Simulation summary

Formula	Symmetry	Case	Theory	Interatomic distance from Ti to each of its 3 nearest C among the neighbours of Ti and of its original site [Å]	Longitudinal force constant between Ti and each of the 3 nearest C atoms neighboring it or its starting site [eV/Å²]	Interatomic distance from Ti to each of its 3 nearest Si among the neighbours of Ti and of its original site [Å]	Longitudinal force constant between Ti and each of the 3 nearest Si atoms neighboring it or its starting site [eV/Å²]	Titanium–silicon separation for the 4th closest Si in the combined coordination environment of Ti and its unrelaxed site [Å]	Longitudinal spring constant between titanium and its 4th nearest silicon atom among the neighbors of its relaxed and initial positions [eV/Å²]
3C-SiC	F-43m, No. 216	titanium-for-carbon substitution, q = +2, Ti displaced from the lattice site on relaxation, similar to a vacancy–interstitial complex	DFT (r2SCAN)	2.08	8.9	2.29	14.9	3.17	-0.3